First-principles data

Formula	Symmetry	System	Method	Remark	Electron effective mass m* [m₀]	expt.
hexagonal CdSe	-	sheared by +2.25% between the [0001] and [11-20] axes	EV93	-	0.12	unstrained CdSe (P63mc): electron mass 0.13 m_e (mean value)
YbKBr3	Pm-3m, No. 221	-	r2SCAN	-	0.38	-
Cd2SnSiP4	I-4	-	GLLB-SC	-	0.14	-
Au3PSe4	Pmn21, No. 31	-	HLE17	doubtful: the gap is so narrow that the bands may be inverted	0.24	-
GaB4AsSb4	R3m, No. 160	-	r2SCAN	-	0.31	-
InSH	Pm	-1% uniaxial strain along [001]	r2SCAN+D3(BJ)	-	0.33	-
Hg2Mg4S3Se3	P3m1	-	r2SCAN	-	0.17	-
MgZn3Hg2S6	P1	-	PBEsol	-	0.14	-
cubic TiBaO3	-	-	LDA	-	0.57	TiBaO3 (P4mm): electron mass 6.5 m_e
NbHfBaNaO6	F-43m, No. 216	-	PBEsol	-	0.49	-
Cs2InBr5	P4/mmm	-	r2SCAN+SOC	-	0.53	-
Ta2BaAs2O11	R-3m, No. 166	sheared by +3% between the [1-100] and [11-20] axes	PBEsol	-	0.61	-
Ga2AlAg3S6	P31c, No. 159	+2.4% strain along [11-20], no Poisson relaxation	PBEsol	-	0.34	-
CuGdF6	R-3m, No. 166	lattice parameters set to LaCuF6 values	r2SCAN	doubtful	1.23	-
C4H12Cl2PtS2	P21/c, No. 14	external pressure of 1 GPa	rVV10	doubtful	1.28	-
titanite-type CaGe2O5	C2/c, No. 15	+1.2% (100) biaxial strain	PBEsol	-	0.33	-